DFT results

| Crystal | Case | Method | Spin-up minus spin-down electron count in the atom's Voronoi cell [electrons] |
|---|---|---|---|
| alpha-quartz silica | N$_{\mathrm{O}}$-Ge$_{\mathrm{Si}}$ associate, charge +1, spin 1, about C1 symmetry, nucleus: Si with 3 O at 1.58 Å and 1 N at 1.81 Å, 1.81 Å from the atom with the most spin | DD-PBE0 on HSE06 geometries | -0.007 |
| 4H-silicon carbide | B$_{\mathrm{Si}}$-B$_{\mathrm{Si}}$ associate, 4H polytype, charge -1, spin 1/2, on the hexagonal site of Si and the hexagonal site of Si, about C1 symmetry, nucleus: C with 1 B at 1.79 Å and 3 Si at 1.88 to 1.89 Å, 2.72 Å from the atom with the most spin | r2SCAN on HSE06 geometries | 0.079 |